First-principles data

When Mo3Co2Si3 (Cmcm) is calculated with RPBE, the density of states within about 0.4 eV of the Fermi level is 0.802 states/eV per atom. We ran DFT-LDA on a neutral S vacancy (VS) in PtSnSSe3 (P3m1) (24 atoms/cell) and found that its density of states within about 0.4 eV of the Fermi level is 0.224 states/eV per atom. When a Pt-on-Cu substitution (PtCu) in Al4CuRu (P4/mmm) (25% Pt-doped) is calculated with DFT-LDA, the density of states within about 0.4 eV of the Fermi level is 0.369 states/eV per atom. When CdSr (Pm-3m) is calculated with PBE+D3(BJ), the density of states within about 0.4 eV of the Fermi level is 0.721 states/eV per atom. When HfVO4 (I-4m2) is calculated with GGA-PBEsol (remark: doubtful), the density of states within about 0.4 eV of the Fermi level is 0.440 states/eV per atom and the spin polarisation near the Fermi level is 91.96 %. When a C-on-N substitution (CN) in Cu2NF (P-4m2) (25% C-doped) is calculated with GGA-PBE, the density of states within about 0.4 eV of the Fermi level is 0.313 states/eV per atom. We ran GGA-PBE on a Hf-on-Ti substitution (HfTi) (site 1 of 3) in MoTiN2 (P-6) (16.7% Hf-doped) and found that its density of states within about 0.4 eV of the Fermi level is 0.191 states/eV per atom. When BiSi3 (Im-3m) is calculated with r²SCAN, the density of states within about 0.4 eV of the Fermi level is 0.472 states/eV per atom and the energy of mixing from Si and Bi in the Pm-3m structure is 306.3 meV/atom. We ran r²SCAN on a Nb-on-Ti substitution (NbTi) in ZrTiCN (P4/mmm) (1 in every 8 substituted) and found that its density of states within about 0.4 eV of the Fermi level is 0.323 states/eV per atom. We ran r²SCAN on a neutral Zr vacancy (VZr) (15-fold site) in AlZr3N (Cmcm) (30 atoms/cell) and found that its density of states within about 0.4 eV of the Fermi level is 0.569 states/eV per atom. We ran GGA-PBE on Mn substituting for V in V (Im-3m) (1 in 32) and found that its density of states within about 0.4 eV of the Fermi level is 1.552 states/eV per atom. We ran DFT-LDA on a Ga-on-Ti substitution (GaTi) in SnTiS4 (C2/m) (25% Ga-doped) (remark: doubtful) and found that its density of states within about 0.4 eV of the Fermi level is 0.305 states/eV per atom. We ran DFT-LDA on an As-on-Si substitution (AsSi) (next to 2 Nb, 4 Si and 2 Ti) in NbTi3Si8 (Amm2) (12.5% As-doped) and found that its density of states within about 0.4 eV of the Fermi level is 0.432 states/eV per atom. We ran GGA-PBE on a Pb-on-Cd substitution (PbCd) (next to 8 Cd and 2 Sb) in SnCd6Sb (P4/mmm) (4.17% Pb-doped) and found that its density of states within about 0.4 eV of the Fermi level is 0.359 states/eV per atom. We ran revTPSS on ZnCu2Zr3 (Fd-3m) and found that its density of states within about 0.4 eV of the Fermi level is 1.000 states/eV per atom. When Al9NbTaTi (Cm) is calculated with GGA-PBEsol, the density of states within about 0.4 eV of the Fermi level is 0.265 states/eV per atom and the energy of mixing from TiNb2Al9 and TiTa2Al9 in the C2/m structure is -0.278 meV/atom. When a P-on-Te substitution (PTe) (next to 1 Cu and 3 Ga) in GaCuTe2 (R3m) (25% P-doped) is calculated with GGA-PBEsol, the density of states within about 0.4 eV of the Fermi level is 0.266 states/eV per atom. We ran revPBE on a neutral Si vacancy in Li2Si (R-3m) (24-atom cell) and found that its density of states within about 0.4 eV of the Fermi level is 0.264 states/eV per atom. We ran PBE+D3(BJ) on an Al-on-W substitution (AlW) (next to 3 S and 3 Se) in W2NbS4Se2 (Cm) (25% Al-doped) and found that its density of states within about 0.4 eV of the Fermi level is 0.393 states/eV per atom. We ran DFT-LDA on a Cl-on-C substitution (ClC) (site 5 of 5) in ZrHfAl4C5 (Cm) (1 in every 15 substituted) and found that its density of states within about 0.4 eV of the Fermi level is 0.113 states/eV per atom. We ran GGA-PBEsol on Ge substituting for Pb in Ta6SnPb (Pm-3) (1 in 4) (remark: doubtful) and found that its density of states within about 0.4 eV of the Fermi level is 0.876 states/eV per atom. When a Ca-on-Y substitution (CaY) in tetragonal YC2 (I4/mmm) (1 in every 8 substituted) is calculated with GGA-PBEsol, the density of states within about 0.4 eV of the Fermi level is 0.239 states/eV per atom. We ran rVV10 on VTiP2Te6 (C2) and found that its density of states within about 0.4 eV of the Fermi level is 0.580 states/eV per atom, its spin polarisation near the Fermi level is 14.70 % and its largest spin moment on one atom is 1.886 μB. We ran GGA-PBEsol on CsCl-type HgLi and found that its density of states within about 0.4 eV of the Fermi level is 0.325 states/eV per atom. We ran GGA-PBE on WV2C3 (P-62c) and found that its density of states within about 0.4 eV of the Fermi level is 0.758 states/eV per atom. We ran GGA-PBEsol on a neutral As-on-Zn antisite defect (AsZn) in SnZnAs2 (R3m) (28 atoms/cell) and found that its density of states within about 0.4 eV of the Fermi level is 0.218 states/eV per atom. When the (010) surface plane of MnP-type PdGe (film thickness 7.1 Å) is calculated with GGA-PBEsol, the density of states within about 0.4 eV of the Fermi level is 0.420 states/eV per atom. When a neutral Ta vacancy (VTa) in NbTaN2 (Amm2) (32-atom supercell at +3% (11-20) epitaxial strain) is calculated with GGA-PBEsol, the density of states within about 0.4 eV of the Fermi level is 0.256 states/eV per atom. When NiSi2 (Fm-3m) is calculated with GGA-PBE, the density of states within about 0.4 eV of the Fermi level is 0.298 states/eV per atom. When a H-on-N substitution (HN) (next to 3 Hf and 3 Zr) in Zr2HfCN2 (P3m1) (1 in every 8 substituted) is calculated with AM05, the density of states within about 0.4 eV of the Fermi level is 0.290 states/eV per atom. When a neutral Br-on-Cl antisite defect (BrCl) (site 1 of 2) in Ru2Cl3Br3 (Amm2) (32 atoms/cell) is calculated with r²SCAN (remark: doubtful), the density of states within about 0.4 eV of the Fermi level is 0.571 states/eV per atom. When WVSi (P-62m) is calculated with r²SCAN, the density of states within about 0.4 eV of the Fermi level is 0.517 states/eV per atom.